- PbHfO<sub>3</sub> [P2<sub>1</sub>/m, monoclinic], (010) facet, 5.1 Å slab: r2SCAN surface energy σ 0.99 J/m^2
- Ga<sub>3</sub>NPAs [Imm2, orthorhombic]: AM05 (remark: doubtful: it includes the strain energy of another functional's geometry) formation energy per atom -0.24 eV/atom
- Sc<sub>2</sub>CuS, (110) film, thickness ≈ 10 Å, indices referred to the ordered cell, Al substituted for the outermost Sc: HSE06 computed band gap 0.00 eV
- Rh8Ni [I4/mmm], (110) surface, 16.9 Å film: HSE06 density of states N(E) averaged over approximately E<sub>F</sub> ± 0.2 eV 1.033 states/eV per atom